r2SCAN+D4 predicts that ordered InP0.75Sb0.25 [#38] (-0.75% biaxial strain in the (100) plane) has an energy relative to the unstrained cell of 1.106 meV/atom and a mean in-plane stress, positive in tension of -0.888 GPa. r2SCAN predicts that 2H-AlCuO2 (-3% uniaxial strain along [1-100]) has an energy relative to the unstrained cell of 8.913 meV/atom and a uniaxial stress, positive in tension of -9.426 GPa. GFN1-xTB (tight binding) predicts that wurtzite BeTe [P63mc] (+2.4% biaxial strain in the (0001) plane) has an energy relative to the unstrained cell of 15.85 meV/atom and a mean in-plane stress, positive in tension of 4.744 GPa. MACE-MPA-0+D3(BJ) (machine-learned potential) gives zincblende AlAs (+3.6% shear strain between [001] and [110]) an energy relative to the unstrained cell of 4.509 meV/atom and a shear stress of 1.762 GPa. PBEsol predicts that cubic BP (-2.4% uniaxial strain along [001]) has an energy relative to the unstrained cell of 6.566 meV/atom and a uniaxial stress, positive in tension of -7.515 GPa. PBEsol gives rock-salt CaO [Fm-3m] (-1.5% uniaxial strain along [110]) an energy relative to the unstrained cell of 1.909 meV/atom and a uniaxial stress, positive in tension of -2.983 GPa. HISS+SOC gives BaIrO6Rh [#149] (+1% uniaxial strain along [0001]) an energy relative to the unstrained cell of 0.418 meV/atom and a uniaxial stress, positive in tension of 0.925 GPa. r2SCAN gives InAlP2 [I-42d] (+3% biaxial strain in the (001) plane, other dimensions held) an energy relative to the unstrained cell of 21.39 meV/atom and a mean in-plane stress, positive in tension of 4.675 GPa. vdW-DF3-opt2 predicts that 2H-WS2 [P63/mmc] (+1.5% biaxial strain in the (0001) plane, other dimensions held) has an energy relative to the unstrained cell of 6.645 meV/atom and a mean in-plane stress, positive in tension of 4.226 GPa. PET-MAD-S 1.6 (machine-learned potential) predicts that Ga4N3As [P3m1] (-3% uniaxial strain along [1-100]) has an energy relative to the unstrained cell of 6.156 meV/atom and a uniaxial stress, positive in tension of -4.894 GPa. rVV10 gives ordered In0.75Ga0.25Se0.75S0.25 [#160] (+4.5% shear strain between [1-100] and [0001]) an energy relative to the unstrained cell of 1.394 meV/atom and a shear stress of 0.305 GPa. AM05 predicts that L12 Ag3In (+0.5% uniaxial strain along [111]) (remark: doubtful: the k-mesh, or the interpolation on it, may be too coarse) has an energy relative to the unstrained cell of 0.049 meV/atom and a uniaxial stress, positive in tension of 0.292 GPa.